DFT results

1. SiO2 (silicon(IV) oxide) (P3_121, trigonal), α-quartz form, balanced biaxial tensile strain parallel to (0001), with Poisson relaxation along the normal: r2SCAN meta-GGA (remark: past the peak, where the crystal may have given way; past the first instability in r2SCAN) in-plane Cauchy stress (σ1 + σ2)/2 under 40% biaxial strain 52.0 GPa
2. EtSH adsorbed on fluorinated anatase TiO2(101), with 5.2 terminal F and 5.2 bridging F per nm², coverage 0.86 per nm², intact: HSE06-D3//r2SCAN+rVV10 (remark: not checked against measurements; the program warned about an electronic state; the gap nearly closes, so it's sensitive to the cell and method) binding energy to the surface (negative if bound) -0.32 eV
3. B-doped wurtzite GaN with B on 4.17% of cation sites, (0001) film, -1% epitaxial strain, one Ga46B2N48 SQS supercell: r2SCAN+rVV10 mean Ga charge state from Bader partitioning, positive for electron loss 1.67 e, mean B charge state from Bader partitioning, positive for electron loss 2.22 e, mean N charge state from Bader partitioning, positive for electron loss -1.69 e
4. 2% biaxially compressed free-standing ML 2H-WS2 containing one Cl_S defect: HSE06 hybrid DFT (remark: not checked against measurements) E_f (q = 0) relative to Cl2 gas and α-S 1.85 eV
5. hydroxylated α-Al2O3(1-102), with 4.1 terminal OH and 4.1 bridging OH per nm², surface Al atom (bonded to 5 O; 1.8 Å below the surface's top heavy atom; one of 5 alike): HSE06 ΔSCF on r2SCAN+rVV10 geometries (remark: its calibration, in a metal, may not carry over) Al 2p3/2 core ionization energy (vacuum-level reference, calibrated using one measured peak) 79.41 eV
6. elementary step CH2CCHC* + O* → CHCCHC* + OH* on Ru(0001): harmonic transition-state theory on rev-vdW-DF2 (remark: this method missed its lab check on barriers) log₁₀(k1/s⁻¹), forward step, per site with θ = 1 for each adsorbed reactant, T = 200 °C -1.7, log₁₀(k1/s⁻¹), forward step, per site with θ = 1 for each adsorbed reactant, T = 300 °C 0.9, log₁₀(k1/s⁻¹), forward step, per site with θ = 1 for each adsorbed reactant, T = 400 °C 2.8, log10 of the reverse rate coefficient in s⁻¹ per surface site at 300 °C, for unit coverages of the reacting species 4.1
7. HfO2:Al,Y (P21/c monoclinic), Al on 6.25% and Y on 6.25% of cation sites, compensating vacancies on 3.12% of O sites, no applied stress, one SQS realization with cell contents Hf28Al2Y2O62: r2SCAN+rVV10 mean static k value at fixed strain 16.9, lowest principal low-frequency permittivity at constant strain, electronic plus ionic 14.7, intermediate principal clamped static permittivity ε^S 17.6, maximum principal static dielectric constant, strain-clamped 18.3
8. gas-phase dissociative ionization e⁻ + IrCp(CO)(py) → IrCp(CO)⁺ + pyridine + 2 e⁻, py: pyridine: r2SCAN-D4//ωB97X-D3(BJ) (remark: not checked against measurements) reaction threshold energy from thermochemistry at 0 K 8.93 eV
9. Sn_4 cluster on monolayer MoS2, most stable cluster geometry obtained, surface reaction not included: rev-vdW-DF2 (remark: the same calculation in r2SCAN+rVV10 missed its lab check) Eb = [n E_adatom/slab − E_cluster/slab − (n − 1) E_slab]/n 1.33 eV, reaction energy for cluster(N) → cluster(N−1) + isolated adatom, all adsorbed 1.94 eV, E_frag (2 + 2 atoms, fragments adsorbed) 2.00 eV
10. 4H-SiC(0001) surface with one OH group bonded to each topmost Si, HfCl4 adsorbed, 0.98 nm² supercell, gas pressure 10 Pa: transition-state theory on HSE06-D3(BJ)//r2SCAN+rVV10 (remark: not checked against measurements; on the hexagonally stacked one of this polytype's two terraces) log10 of the fractional coverage of physisorbed or chemisorbed intact molecules in equilibrium with the gas at 250 °C, not counting reactions -2.2
11. Si (Fd-3m), ordered alloy with As on 1 of 32 Si sites, neutral Si31As cell of symmetry I-43m, in tension along [111], other stresses relaxed: RPBE true tensile stress at 15% strain 15.9 GPa, true tensile stress at 17.5% strain 16.1 GPa, true tensile stress at 18.8% strain 16.0 GPa, true tensile stress at 20% strain 14.5 GPa
12. Cu (copper) (Fm-3m, cubic), step running along the [001] direction on the (110) facet, non-reconstructed (320) vicinal slab, 1 ML step height, 6.3 Å terrace width: DFT (PBEsol) decrease in step formation energy per step period upon structural relaxation 12 meV, number of missing neighbors within 3.03 Å per step period, in excess of those of the terraces 1, step-edge repeat length 3.57 Å, h_step 1.26 Å
13. ordered Ga0.125Al0.875N (Cm, monoclinic), substitutional Zr impurity at the Al site, chemically ordered alloy, 4b site, 4 N neighbors, mean bond length 1.89 Å: r2SCAN meta-GGA Q_Bader(Zr), q = +1 2.32 e
14. amorphous indium gallium zinc oxide with an atomic ratio of In:Ga:Zn = 3:1:2, O atom (bonded to 3 In and 1 Zn; 3.21 Å from the defect) at interstitial H (charge +1; as a hydroxyl; nearest metals Zn at 2.4 Å, In at 2.5 Å, In at 2.7 Å, Ga at 3.0 Å and In at 3.0 Å): r2SCAN meta-GGA (remark: such values missed their lab check; a learned potential made the glass) ¹⁷O C_Q 2.98 MHz, electric field gradient asymmetry parameter 0.85
15. gas-phase electron-impact dissociative ionization TaF4Cl + e⁻ → Cl⁺ + TaF4 + 2e⁻: CCSD(T)//ωB97X-D3(BJ) (remark: not checked against measurements) reaction threshold energy from thermochemistry at 0 K 17.15 eV
16. Co (P63/mmc), (11-28) surface, unreconstructed, vicinal to (0001): r2SCAN+rVV10 on rescaled PBEsol geometries (remark: not checked against measurements) WF 4.47 eV [experiment: Co (phase not stated): work function = 5 eV (clean surface in vacuum)]
17. clean Si0.75Ge0.25(001)-(2×1) strained to Si (−1.0%), reaction SiH4(g) → SiH3* + H* (dissociative adsorption) at the two atoms of one dimer (bare Si and bare Si), 2.36 nm² supercell: rev-vdW-DF2//r2SCAN+rVV10 (remark: r2SCAN+rVV10 missed its lab check on barriers; one random arrangement of the alloy) activation energy from the adsorbed state 0.41 eV, apparent activation energy (TS relative to the separated reactants) 0.02 eV, reverse activation energy 1.98 eV
18. pristine (100) surface of TiN, full inhibitor layer of 1-octanethiol (bound by OctSH → C8H17S* + ½ H2), 1.78 nm² supercell, coverage of 5.6 molecules/nm²: r2SCAN+rVV10 (remark: the layer may not be full) mean S-Ti bond length to the surface 2.61 Å, mean Bader charge of the largest adsorbed fragment of a molecule -0.52 e, μ_cell(inhibited) − μ_cell(uninhibited), positive for the positive end outward -0.89 e Å
19. tetragonal HfO2 in P42/nmc with Mo at 6.25% of the cation sites and cation vacancies at 3.12% of the cation sites for charge neutrality, no applied stress, one SQS realization with cell contents Hf29Mo2O64: HSE06 on r2SCAN+rVV10 geometries (remark: the same calculation in r2SCAN+rVV10 missed its lab check; the tetragonal cell is distorted, and is tetragonal only on average) relative energy with respect to the ferroelectric Pca2_1 phase 12.8 meV per formula unit
20. a free-standing (110) film of 8 cation layers cut from polar orthorhombic (Pca21) HfO2, polar axis c, at +3% biaxial strain, bare: one-shot HSE06 on r2SCAN+rVV10 orbitals and geometries (remark: not checked against measurements; the k-mesh can miss a band edge) electron affinity from the bulk CBM, averaged over both surfaces 0.83 eV
21. tetragonal (P42/nmc) ZrO2 with N on 3.12% of the anion sites and H on 3.12% of the anion sites, no external stress, supercell composition Zr32O60N2H2: r2SCAN meta-GGA (remark: not checked against measurements) shortest axis of the pseudocubic unit cell 5.089 Å, intermediate pseudocubic lattice parameter 5.096 Å, pseudocubic long-axis length 5.208 Å
22. (0001) slab in vacuum with 3 cation layers cleaved from bulk wurtzite AlN (space group P6_3mc), 2×2 supercell, 3 OH⁻ adsorbed on the positive surface and as many H⁺ on the negative surface per 33 Å² cell: r2SCAN+rVV10 (remark: not checked against measurements) average nearest-neighbour bond length in cation plane 1 starting from the polarisation's positive face 1.936 Å, average nearest-neighbour bond length in cation plane 2 starting from the polarisation's positive face 1.878 Å, average nearest-neighbour bond length in cation plane 3 starting from the polarisation's positive face 1.876 Å
23. clean Mo(110) surface, C atom (bonded to 3 H and Si; one of 3 alike) of intact adsorbed SiMe3(OMe), θ = 0.89 nm⁻²: r2SCAN on r2SCAN+rVV10 geometries C Bader charge (ground state) -0.73 e, peak-to-peak variation of the initial-state carbon 1s shift among like atoms 0.28 eV
24. amorphous-phase InGaZnO4, O atom (bonded to 2 In and 1 Ga; 2.89 Å from the defect) at interstitial H (charge +1; as a hydroxyl; nearest metals Zn at 2.3 Å, In at 2.5 Å, In at 2.6 Å, Ga at 2.8 Å and Zn at 3.0 Å): r2SCAN meta-GGA (remark: not checked against measurements; a learned potential made the glass; without the cell's charged background, about 0.2 eV higher per unit of positive charge; with the core hole its sign may differ) O 1s binding energy shift without final-state effects, relative to the O average in the defect-free film 0.14 eV, O 1s binding energy shift without final-state effects, relative to the same atom in the absence of the defect 0.04 eV
25. reaction GaCl2(PH3)(g) + e⁻ → GaCl(PH3)⁺(g) + Cl⁻(g) + e⁻: PBE0-D3(BJ)//ωB97X-D3(BJ) (remark: not checked against measurements) reaction threshold energy from thermochemistry at 0 K 7.08 eV
26. amorphous indium gallium zinc oxide with an atomic ratio of In:Ga:Zn = 1:1:4, O atom (bonded to 1 In, 1 Ga and 1 Zn; 2.81 Å from the defect) at interstitial H (charge -1; as H on metal; nearest metals Ga at 1.6 Å, In at 2.2 Å, Zn at 2.5 Å, In at 3.4 Å and Ga at 3.5 Å): r2SCAN meta-GGA (remark: such values missed their lab check; a learned potential made the glass; usually not the lowest form at this charge; includes a lasting rearrangement of the glass) ¹⁷O C_Q 4.10 MHz, electric field gradient asymmetry parameter 0.74
27. TiO2 with a rutile-type crystal structure, commensurately strained (111) thin film on RuO2, film space group Cm, ideal rutile frame with b ≥ a: DFT (PBEsol) (remark: the same calculation in r2SCAN+rVV10 missed its lab check; its symmetry isn't settled; r2SCAN+rVV10 missed a lab check of how strain shifts anatase's soft mode; undoped rutile TiO2 comes out much too soft) soft-mode frequency along the a axis 84 1/cm, polar soft-mode frequency ωSM along b 84 1/cm, ω_soft (E ∥ c) 10 1/cm, relative weight of the soft mode in the phonon part of the permittivity (E ∥ a) 0.41, soft-mode fraction of the ionic dielectric constant along b 0.41, relative weight of the soft mode in the phonon part of the permittivity (E ∥ c) 0.21
28. amorphous oxide of In and Ga in the atomic ratio 1:5, O atom (bonded to 3 Ga; 2.74 Å from the defect) at interstitial H (charge +1; as a hydroxyl; nearest metals Ga at 2.3 Å, Ga at 2.6 Å, Ga at 2.6 Å, Ga at 2.7 Å and Ga at 2.9 Å): LAK on r2SCAN geometries (remark: such values missed their lab check; a learned potential made the glass) ¹⁷O C_Q 7.19 MHz
29. amorphous oxide of In and Ga in the atomic ratio 1:2, O atom (bonded to 2 In and 2 Ga; 3.72 Å from the defect) at interstitial H (charge -1; as H on metal; nearest metals In at 1.9 Å, In at 1.9 Å, Ga at 2.7 Å, Ga at 2.8 Å and Ga at 3.3 Å): r2SCAN meta-GGA (remark: such values missed their lab check; a learned potential made the glass; usually not the lowest form at this charge; the sign means little, as η is near 1) ¹⁷O C_Q -3.04 MHz, electric field gradient asymmetry parameter 0.96
30. reaction SiHCl3* → SiHCl2* + Cl* on Ru/Si-terminated CsCl-type RuSi(110): harmonic transition-state theory on optB88-vdW//rev-vdW-DF2 (remark: the same calculation in rev-vdW-DF2 missed its lab check on barriers; it probably has a faster way to split; DFT didn't follow the whole path) log10(kf/s⁻¹) at 200 °C 5.3, log10(kf/s⁻¹) at 300 °C 6.5, log10(kf/s⁻¹) at 400 °C 7.4, log10 of the reverse rate coefficient in s⁻¹ per surface site at 300 °C, for unit coverages of the reacting species -1.5, log10 of the reactive sticking coefficient at 300 °C -6.1
31. AlEt3 adsorbed on bare W(110), coverage 0.88 per nm², intact: r2SCAN+rVV10 (remark: this method missed its lab check; counts from the monomer, though the vapour can be largely dimers; at best metastable, as a reacted form is lower in r2SCAN+rVV10) binding energy to the surface (negative if bound) -2.73 eV
32. 2L BN (parallel stacking, Ab Bc → Ab Ca sliding), P = 2 GPa along the layer normal, ABC notation starting at the bottom, uppercase for anion sites: DFT-LDA (remark: not checked against measurements) 2D elastic stiffness constant C11 of the monolayer 299.1 N/m, 2D elastic stiffness constant C12 of the monolayer 70.7 N/m